Computed values

Formula; Symmetry; Functional; Remark; Result
ZrLuGe; I4/mmm; anisotropic Eliashberg theory in PBEsol; -; anisotropic Eliashberg T_c 3.1 K
Zr3KC2O2; R-3m; DFT (PBEsol); -; magnetic moment 0.00 μ_B/atom
SrNaBN2; Aem2; r2SCAN meta-GGA; without LO-TO splitting; top zone-centre optical mode 1776 1/cm
NbS2F2; P-1; r2SCAN+rVV10; -; calculated band gap E_g 1.77 eV